| Crystal | Space group | System | Method | Remark | Result | experimental value |
|---|---|---|---|---|---|---|
| zinc-blende BP | F-43m | -4.5% biaxial strain in the (111) plane | GFN1-xTB (tight binding) | - | hole effective mass (harmonic mean over directions) 0.259 m0; total energy per atom referenced to zero strain 69.46 meV atom⁻¹; mean in-plane normal stress in the tension-positive convention -22.39 GPa | - |
| rock-salt SrS | Fm-3m, cubic | +2.4% uniaxial strain along [111] | LDA | - | hole effective mass (harmonic mean over directions) 0.495 m0; total energy per atom referenced to zero strain 3.302 meV atom⁻¹; stress along the uniaxial loading direction (positive for tension) 1.748 GPa | - |
| B1 SrO | - | - | GLLB-SC | doubtful | hole effective mass (harmonic mean over directions) 1.143 m0 | - |
| cubic BAs | F-43m, cubic | +4.5% uniaxial strain along [111], other dimensions held | PBEsol | - | hole effective mass (harmonic mean over directions) 0.240 m0; total energy per atom referenced to zero strain 26.72 meV atom⁻¹; stress along the uniaxial loading direction (positive for tension) 13.50 GPa | - |
| Sc3AlN4 | I4/mmm, tetragonal | +1% biaxial strain in the (001) plane | LAK | - | hole effective mass (harmonic mean over directions) 0.381 m0 | - |
| anatase TiO2 | - | at 5 GPa | PBE | - | hole effective mass (harmonic mean over directions) 1.449 m0 | TiO2 (anatase, I41/amd) at ambient pressure: hole mass 0.8 m_e (298 K) |
| Al2AsSb | P-4m2, tetragonal | - | SCAN | - | hole effective mass (harmonic mean over directions) 0.212 m0 | - |
| zinc-blende CdS | - | at 2 GPa | SCAN | - | hole effective mass (harmonic mean over directions) 0.336 m0 | CdS (P63mc) at ambient pressure: hole mass 0.8 m_e (density-of-states) |
| rock-salt SrTe | Fm-3m, cubic | +0.8% biaxial strain in the (001) plane | PBEsol | - | hole effective mass (harmonic mean over directions) 0.327 m0; total energy per atom referenced to zero strain 1.243 meV atom⁻¹; mean in-plane normal stress in the tension-positive convention 0.714 GPa | - |
| ZnTe | F-43m | - | PBEsol | - | hole effective mass (harmonic mean over directions) 0.184 m0; GH 24.16 GPa; polycrystalline Young's modulus (Hill) 62.76 GPa; elastic tensor component C11 72.97 GPa; elastic tensor component C12 41.63 GPa | hole mass 0.6 m_e (300 K), shear modulus 23 GPa (polycrystal, 298 K), Young's modulus 64 GPa (zincblende, isotropic polycrystal average), C11 72.2 GPa (cubic), C12 40.78 GPa (cubic, single crystal, 298 K, constant E) |
| hexagonal La2O2S | - | - | LDA (VWN) | - | hole effective mass (harmonic mean over directions) 1.514 m0 | - |
| 2H-LiNbS2 | - | - | PBEsol | - | hole effective mass (harmonic mean over directions) 0.582 m0 | - |